With r2SCAN, we obtain for an In atom (bonded to 6 O; 3.55 Å from the defect) at an O vacancy (charge 0; the missing O was bonded to 3 In and 1 Ga; nearest metals In at 1.8 Å, In at 2.0 Å, In at 2.2 Å, Ga at 2.4 Å and Ga at 3.3 Å) in amorphous InGaZnO4 (remark: not checked against measurements; a learned potential made the glass; with the core hole its sign may differ) an initial-state In 1s binding-energy shift (relative to its element's mean in the defect-free film) of 0.18 eV and an initial-state In 1s binding-energy shift (relative to the same atom without the defect) of 0.15 eV.